Fr2NiCl6 (Fm-3m), (110) surface, d_slab = 3.6 Å; GGA-PBEsol; surface energy per unit area 0.13 J/m2
Ge4C (P-1), Ga-on-Ge substitution (Ga_Ge) (site 1 of 4), 1 out of 24; r2SCAN meta-GGA; density of states N(E) averaged over approximately E_F ± 0.4 eV 0.095 states/eV per atom
Y3Au2Ag3 (P31m), neutral vacant Y site (Va_Y), cell size N_atoms = 24; HSE06 hybrid DFT; density of states N(E) averaged over approximately E_F ± 0.4 eV 0.522 states/eV per atom
Hf5NbPd4Al6 (Amm2); PET-OMAD-S (machine-learned potential); formation energy per atom -0.50 eV/atom
Fr4HfTe4 (I-42m); GGA-PBEsol; B_0 13 GPa
K3Cl2I (P-3m1), (11-20) surface, 11.4 Å film; rVV10; E_vac − E_CBM 2.02 eV
PtNiSi2 (P21/m); HSE06 hybrid DFT; V/N 13.4 Å^3/atom
Fr3CuAg2Sb2 (C2/m); HSE06 hybrid DFT; B_0 15 GPa
Nb3Au2 (I4/mmm), Ru-on-Nb substitution (Ru_Nb) (next to 2 Au and 12 Nb), 1 out of 15; HSE06 hybrid DFT; energy of substitution 0.05 eV
TiW2CrN2 (P4mm), (110) surface, d_slab = 6.3 Å; GAM; theoretical bandgap 0.00 eV
Mg2Sc3Pd3 (P6_3/mcm), neutral Pd-on-Sc antisite defect (Pd_Sc), cell size N_atoms = 32; r2SCAN meta-GGA; density of states N(E) averaged over approximately E_F ± 0.4 eV 0.653 states/eV per atom
Ti6CN3 (P21/m); HSE06 hybrid DFT; theoretical bandgap 0.00 eV
Hf2Ni4ZnIn (P-3m1), (10-10) surface, 3.6 Å film; HSE06 hybrid DFT; work function φ 3.72 eV
Ba4Bi2S (C2/m), (010) surface, d_slab = 9.6 Å; r²SCAN+SOC (remark: doubtful: it includes the strain energy of another functional's geometry); surface energy per unit area 0.57 J/m2
Hf4Ru5Sn (P4/mmm); GGA-PBEsol; V/N 16.4 Å^3/atom
Mg2ZnBN3 (P6_3/mmc), As-on-N substitution (As_N) (5-fold site), x_As = 16.7%; HSE06 hybrid DFT; theoretical occupied-unoccupied gap 0.000 eV
AuCu3-type ScGa3, Sn-on-Ga substitution (Sn_Ga), 1 out of 24; DFT-LDA (remark: doubtful: it includes the strain energy of another functional's geometry); energy of substitution 0.66 eV
HfMn2 (P6_3/mmc); OFR2; density of states N(E) averaged over approximately E_F ± 0.4 eV 1.036 states/eV per atom; spin polarization near the Fermi level 26.29 %; maximum spin magnetic moment on a single atom 1.393 μB
HfMn4As2 (P4_2/mnm); GGA-PBEsol; density of states N(E) averaged over approximately E_F ± 0.4 eV 1.018 states/eV per atom; spin polarization near the Fermi level 6.17 %; maximum spin magnetic moment on a single atom 0.125 μB
La6NSe3S2 (C2/m); HSE06 hybrid DFT; density of states N(E) averaged over approximately E_F ± 0.4 eV 0.331 states/eV per atom
CaFeTaO5 (C2/c); N12; maximum spin magnetic moment on a single atom 3.706 μB; 50th-percentile optical transition energy 5.061 eV
Cr5Pt3 (Cmmm), Fe-on-Pt substitution (Fe_Pt) (next to 8 Cr and 4 Pt), 1 out of 12; BEEF-vdW; density of states N(E) averaged over approximately E_F ± 0.4 eV 1.297 states/eV per atom; spin polarization near the Fermi level 2.46 %; total spin moment m_s of the cell 1.613 μB; maximum spin magnetic moment on a single atom 0.464 μB
Pt3Sb2 (Ibam), (010) surface, d_slab = 11.0 Å; r²SCAN+D3(BJ); density of states N(E) averaged over approximately E_F ± 0.2 eV 0.421 states/eV per atom
stannite-type copper cadmium tin selenide, Mn-on-Cu substitution (Mn_Cu), x_Mn = 6.25%; DFT-LDA (remark: doubtful: the moment doesn't fit the electron count, so bands are partly filled on this k-mesh); total spin moment m_s of the cell 4.759 μB; maximum spin magnetic moment on a single atom 4.538 μB
In2Al5As4Sb3 (Cm), neutral vacant In site (Va_In) (next to 3 As and 1 Sb), 42-atom supercell, elemental reference states; rMS-RPBEl (remark: doubtful: it includes the strain energy of another functional's geometry); formation energy E_f 0.73 eV
Ra2PbTeO6 (Fm-3m); r2SCAN meta-GGA; theoretical maximum bandgap in the neighbourhood of the Fermi energy 2.256 eV; theoretical occupied-unoccupied gap 2.256 eV
SnGe2Se2Te (Cmc21), (110) surface, 11.4 Å film; HSE06 hybrid DFT; theoretical E_g^dir 1.468 eV
MgLaAgSi2 (I-4m2), neutral Si-on-Mg antisite defect (Si_Mg), 25-atom supercell, elemental reference states; HSE06 hybrid DFT (remark: doubtful: it includes the strain energy of another functional's geometry); formation energy E_f 1.42 eV
SnZrNb2S8 (P3m1), neutral vacant Nb site (Va_Nb) (site 1 of 2), cell size N_atoms = 48; r²SCAN+D3(BJ)-ATM; density of states N(E) averaged over approximately E_F ± 0.4 eV 0.275 states/eV per atom
In3Ga3AsSb5 (Cm), neutral As-on-Ga antisite (next to 1 As and 3 Sb), 36-atom cell; GGA-PBEsol; density of states N(E) averaged over approximately E_F ± 0.4 eV 0.126 states/eV per atom
D019 MoCo3 (P6_3/mmc), Cd-on-Mo substitution (Cd_Mo), 1 out of 6; GGA-PBEsol; energy of substitution 2.29 eV
ordered In2.5Al0.5NAs2 (P3m1); GGA-PBEsol; density of states N(E) averaged over approximately E_F ± 0.4 eV 0.101 states/eV per atom